{"formula": "Ru2 Sc3 Si1", "sg": "P4/mmm, no. 123", "xc": "HSE06 hybrid DFT", "remark": "without LO-TO splitting", "highest optical phonon frequency at Γ [cm^-1]": 345}
{"formula": "wurtz-stannite Ag2CdSiS4", "case": "+1.6% biaxial (010) strain at constant perpendicular cell length", "xc": "PET-OMAD-S+D3(BJ) (machine-learned potential)", "energy relative to the unstrained structure [meV atom⁻¹]": 4.592, "half-trace of the in-plane stress tensor (compression negative) [GPa]": 2.174}
{"formula": "TiSTe", "sg": "R-3m", "xc": "HSE06+D3(BJ)", "mean atomic volume [Å³/atom]": 21.6}
{"formula": "Rh1 Ru1 V1 Zn1", "sg": "F-43m, no. 216", "xc": "GGA-PBEsol", "remark": "without LO-TO splitting", "highest optical phonon frequency at Γ [cm^-1]": 238}